First-principles data

| Formula | Space group | System | Functional | Remark | Result |
|---|---|---|---|---|---|
| F-transfer step from adsorbed SiF4 to the Mo(110) surface, SiF4* → SiF3* + F* | - | - | RPBE//rev-vdW-DF2 | the saddle is mainly another motion than the bond's breaking | apparent activation energy relative to the gas-phase reactant 0.62 eV |
| Cr single atom + 21.8° 5/7 tilt GB (N-N bonds) in free-standing h-BN monolayer | - | where it lands from below | r2SCAN+rVV10 | - | Bader charge of Cr 0.13 e; Hirshfeld-partitioned spin magnetization on Cr 5.61 μ_B; net spin magnetization 6 μ_B; r_min(Cr–N) 2.54 Å; r_min(Cr–B) 2.63 Å |
| Nb | Im-3m | interstitial C, most stable site, C next to 6 Nb | r2SCAN | - | Bader charge on C -1.82 e; V_Bader(C) 10.7 Å³ |
| 4H-SiC | P63mc | B on C's site next to interstitial C, 4H polytype, charge -1, Cs symmetry | PBEsol at r2SCAN's lattice | - | carbon–boron bond distance in the defect center 1.448 Å |
| one H2 molecule on free-standing monolayer 1H-WS2 with two S vacancies, one in each face and as close as they can be | - | - | rev-vdW-DF2 on r2SCAN+rVV10 geometries | r2SCAN+rVV10 missed its lab check on the few such cases measured; the molecule can also react with the sheet | physisorption energy E_phys (negative if exothermic) -0.078 eV |
| Hf adatom on the Hf/Si-terminated (001) surface of C49 HfSi2 | - | ideal cut | PBEsol | the same calculation in r2SCAN missed its lab check on pure metals' adatoms; its lowest form is Hf on Si's site plus Si adatom; a lower path may exist; uses lower magnetic states in which it wasn't relaxed; this ideal face wouldn't be stable in equilibrium | migration energy perpendicular to [100] referenced to the lowest metastable state on the path 2.98 eV; TS energy across [100] relative to the unreconstructed defect 3.13 eV |
| cubic diamond (carbon) | - | Cr interstitial defect | r2SCAN with HSE06 band edges | a lower state may be missing; less sure for a partly filled d or f shell; an unsure finite-size correction; the host's gap may be too narrow | (2+/+) defect level above the top of the valence band 0.60 eV; (2+/+) defect level below the bottom of the conduction band 4.69 eV |
| Si(100)(2×1) with 0.5 ML OH and 0.5 ML H paired on each dimer, with OH confined to one side of the row | - | Ta atom (bonded to 5 N, and to O of the surface) of intact adsorbed Ta(NMe2)5, coverage 0.85 per nm² | r2SCAN ΔSCF on r2SCAN+rVV10 geometries | not checked against measurements; less sure for a transition metal in a compound | core-level Ta 4f7/2 binding-energy shift (relative to Ta bonded to 5 N in gaseous Ta(NMe2)5) -0.42 eV; initial-state part of the Ta 4f7/2 shift (relative to Ta bonded to 5 N in gaseous Ta(NMe2)5) 0.64 eV; final-state (screening) part of the Ta 4f7/2 shift (relative to Ta bonded to 5 N in gaseous Ta(NMe2)5) -1.06 eV |
| bare Ru(0001) | - | reaction [C2H5S]* + Hf(NMe2)4 → NMe2* + [C2H5S]Hf(NMe2)3 (Hf(NMe2)4 = tetrakis(dimethylamido)hafnium) at a full inhibitor layer of diethyl sulfide (bound by Et2S → C2H5S* + C2H5*; 2.5 per nm²), less one molecule per cell,, 1.57 nm² cell | rev-vdW-DF2//r2SCAN+rVV10 | not checked against measurements | reaction energy to the fully separated products, referenced to the separated reactants 1.29 eV |
| amorphous multicomponent oxide with In, Ga and Zn cations in a mole ratio of 3:1:1 | - | Zn atom (bonded to 6 O; to 5 O without the defect; 3.15 Å from the defect) at an O vacancy holding one H (charge -1; as H on metal; the missing O was bonded to 2 In and 1 Zn; nearest metals In at 1.6 Å, In at 2.1 Å, In at 2.2 Å, Zn at 2.6 Å and Zn at 3.1 Å) | LAK on r2SCAN geometries | such values missed their lab check; a learned potential made the glass; it may ionize in a larger cell; metals trap two of the electrons, and in HSE06 such forms are almost never as stable as charge +1 | C_Q(⁶⁷Zn) -12.2 MHz |
| the aqueous oxidation of the Ge-H bond of GeH(GeH3)2-H (a cluster model of germanium) by HO2⁻ | - | 3 further explicit waters, etchant at 1 mol/L, one-step oxidation | ωB97M-V/C-PCM//B3LYP-D4 | this method missed its lab check; B3LYP-D4 and ωB97M-V disagree, so the saddle may be misplaced; probably too high, as this functional overestimates saddles with a long O-O bond; ωB97M-V's barriers for Ge and SiGe are far above those from measured etch rates | activation free energy at 25 °C (largest rise from the reactants or any earlier minimum) 142.2 kJ/mol; log10 of the pseudo-first-order Eyring rate constant per bond in s⁻¹ at 25 °C and 1 mol/L etchant -12.1 |
| initially bare Si0.5Ge0.5(100), with buckled dimers (p(2×2)), after adsorbing 6.5 Br per nm² | - | reaction Br(g) → Br(surface), 1.23 nm² cell | RPBE//r2SCAN+rVV10 | r2SCAN+rVV10 missed its lab check on metals; one random arrangement of the alloy | mean differential reaction energy over the range from zero to this coverage -2.75 eV |
| the reaction Rh(CH2CHCH2)3* → Rh(CH2CHCH2)2(CH2CHCH)* + H* on Rh(111) precovered with 5.7 NH per nm² | - | 1.57 nm² cell | harmonic transition-state theory on optB88-vdW//rev-vdW-DF2 | the same calculation in rev-vdW-DF2 missed its lab check on clean surfaces' barriers; the barrier may be too low, as DFT didn't follow the whole path; DFT didn't follow the whole path; may be too fast, as any rise to the separated fragments isn't counted | base-10 logarithm of the forward reaction rate constant in s⁻¹ at 200 °C 2.8; base-10 logarithm of the forward reaction rate constant in s⁻¹ at 300 °C 4.4; base-10 logarithm of the forward reaction rate constant in s⁻¹ at 400 °C 5.6 |
| bixbyite In2O3 | Ia-3 | Bi on In's site, in its lowest form at each charge | HSE06 | not checked against measurements | lowest eigenvalue of the elastic dipole tensor in charge state +2, with the Fermi level at the VBM (positive for lattice expansion) 3.3 eV; intermediate principal value of the elastic dipole tensor (positive = expansive) for charge state +2, Fermi level at the VBM 3.3 eV; largest principal value of the elastic dipole tensor in charge state +2 with the Fermi level at the VBM (positive for lattice expansion) 6.9 eV |
| a-SiO2 slab with 4.1 surface OH per nm² | - | HfCl4 adsorbed on a full inhibitor layer of trimethoxy(propyl)silane (bound by Si(nPr)(OMe)3 + H* → SiC5H13O2* + CH4O; 2.8 per nm²), 1.45 nm² cell, gas at 10 Pa | transition-state theory on rev-vdW-DF2//r2SCAN+rVV10 | not checked against measurements; one patch of a glass that a learned potential made; the slab has a lower form; with estimated vibrations | log10 of the fractional coverage of physisorbed or chemisorbed intact molecules in equilibrium with the gas at 250 °C, not counting reactions -7.3 |
| CF4 adsorbed on bare rutile-phase TiO2(110) | - | coverage 0.87 per nm², intact | ωB97M-V//r2SCAN+rVV10 | not checked against measurements; depends on the slab's thickness | E_slab+ads − E_slab − E_ads,free -0.42 eV |
| reaction Co(acac)2* → Co(acac)* + acac* on Si-terminated CoSi2(111) | - | acac: acetylacetonate | optB88-vdW//rev-vdW-DF2 | the same calculation in rev-vdW-DF2 missed its lab check; DFT didn't follow the whole path | ETS − EIS, with the adsorbed reactant as initial state 0.65 eV; apparent activation energy relative to the gas-phase reactant -1.34 eV |
| InGaZnO4 (IGZO) | P2/m | W–O complex (W_In–O_i), Ga and Zn ordered in rows, charge +3, C1 symmetry | RPBE at r2SCAN's lattice | further local modes may be missing | O-O bond distance at the defect site 1.438 Å |
| amorphous multicomponent oxide with In, Ga and Zn cations in a mole ratio of 2:1:1 | - | O atom (bonded to 2 In and 1 Zn at 2.00 to 2.12 Å), defect-free, quenched sample 5 | r2SCAN with semicore states | such values missed their lab check; a learned potential made the glass | C_Q(¹⁷O) 6.07 MHz |
| gaseous Mo(cod)(CO)4 | - | name: tetracarbonyl(1,5-cyclooctadiene)molybdenum | ωB97M-V//ωB97X-D3(BJ) | not checked against measurements; far from the other functionals | adiabatic ionization energy 6.79 eV |
| [RuO4(OH)]⁻(aq) | - | trigonal bipyramidal, singlet | ωB97M-V/SMD//B3LYP-D4 with 12 explicit outer waters | a relaxation didn't converge | average combined charge of the outer solvating waters in the intrinsic atomic orbital scheme -0.28 e |
| InAl7N8 | Cm | Gd on Al's site, an ordered alloy, on the 2a site with 4 N neighbours at a mean 1.91 Å | r2SCAN | - | QTAIM charge of the Gd atom with the defect in the 0 charge state 1.87 e |
| dissociation of adsorbed MoO2Cl2 into adsorbed MoO2Cl and Cl on Mo/N-terminated β-Mo2N(001) | - | - | rev-vdW-DF2 | this method missed its lab check; it probably has a faster way to split | ETS − EIS, with the adsorbed reactant as initial state 0.37 eV; apparent activation energy relative to the gas-phase reactant -5.07 eV |
| SiCl2OC(CH3)(CHC(CH3)(O))* on mixed Ni/Si-terminated NiSi(111) | - | - | rev-vdW-DF2 | the surface itself rearranges | intra-adsorbate O–Si bond length 1.67 Å; d_max(Si-Cl) within the adsorbate 2.12 Å |